First-principles data

HSE predicts that the ZrCuP₂(100) surface (space group No. 129) (t_film = 5.3 Å) has a work function of 4.64 eV.

BEEF-vdW gives the TiZrGe(001) surface (space group No. 139) (t_film = 14.8 Å) a work function of 3.43 eV.

PBEsol+SOC predicts that the Ni₂HoGe₂(100) surface (space group No. 139) (t_film = 4.0 Å) (remark: not the ground state; doubtful) has a work function of 4.25 eV.

HSE gives the Zn₂PdY₃(110) surface (space group No. 123) (t_film = 7.5 Å) a work function of 3.37 eV.

r²SCAN predicts that a thin (110)-oriented layer of AlCo₂Ir (t ≈ 7 Å, outermost Al atoms replaced with Ga) (remark: doubtful) has a work function of 4.67 eV.

r²SCAN gives the GaPdRu₂Sc₄(112̄0) surface (space group No. 166) (t_film = 6.8 Å) a work function of 3.91 eV.

GGA-PBEsol predicts that the In₆Au₇Sb₂(0001) surface (space group No. 164) (t_film = 18.7 Å) (remark: doubtful) has a work function of 4.02 eV.

HSE predicts that the (001) surface of ScGe3 (space group Cmcm) (7.6 Å film) (remark: doubtful) has a work function of 4.36 eV.

DFT-LDA predicts that a (001) film of Pd2Al (about 15 Å thick, with Ag for the outermost Pd) (remark: doubtful) has a work function of 4.77 eV.

r²SCAN predicts that the (010) surface of CoIn2 (space group Fddd) (7.0 Å film) (remark: doubtful) has a work function of 4.08 eV.

r²SCAN gives the Ga₃MgBa(100) surface (space group No. 119) (t_film = 13.5 Å) a work function of 3.43 eV.

r²SCAN predicts that the MnBaP(100) surface (space group No. 129) (t_film = 9.4 Å) has a work function of 2.67 eV.

DFT-LDA gives the AlPt₂Y(101̄0) surface (space group No. 194) (t_film = 7.5 Å) a work function of 3.72 eV.

GGA-PBEsol gives a thin (101̄0)-oriented layer of AlZr₆As₂ (thickness ≈ 13 Å, indices referred to the ordered cell, Sc substituted for the outermost Zr) a work function of 3.22 eV.

r²SCAN predicts that the (010) surface of BaGa2Ge2 (space group Cmcm) (10.7 Å film) has a work function of 3.48 eV.

HISS predicts that a thin (001)-oriented layer of AuY₅Te₄ (thickness ≈ 9 Å, indices referred to the ordered cell, Sc substituted for the outermost Y) (remark: doubtful: this k-mesh is coarse for a metal) has a work function of 3.24 eV.

optB86b-vdW gives the SnNiRhLaAs(101) surface (space group No. 129) (t_film = 11.9 Å) a work function of 3.41 eV.

r²SCAN predicts that the Au₃Ni(110) surface (space group No. 123) (t_film = 10.2 Å) has a work function of 5.13 eV.

GGA-PBEsol predicts that the GaAgAu₂Ba(100) surface (space group No. 119) (t_film = 6.7 Å) has a work function of 3.60 eV.

HSE predicts that the (10-10) surface of Mo2GaC MAX phase (space group P63/mmc) (7.9 Å film) has a work function of 4.19 eV.

DFT-LDA predicts that the CuRu₂NbTa₂(110) surface (space group No. 99) (t_film = 6.4 Å) has a work function of 4.36 eV.

MS1 gives the (100) surface of Hf4AlP (space group I422) (13.1 Å film) a work function of 3.12 eV.

DFT-LDA gives the (100) surface of Fe2NiP (space group I-4) (8.9 Å film) a work function of 4.62 eV.

r2SCAN+SOC gives the (110) surface of Ba2Zn (space group I4/mmm) (8.6 Å film) a work function of 2.49 eV.